DFT results

According to TASK, Na<sub>3</sub>CuO<sub>2</sub> (Ibam, orthorhombic) has an excess of the minimum direct energy gap over E<sub>g</sub> (DFT, TASK functional) of 0.08 eV.
According to r²SCAN, the (110) surface plane of inverse Heusler Fe<sub>2</sub>CoAl has a γ<sub>surf</sub> of 2.20 J/m².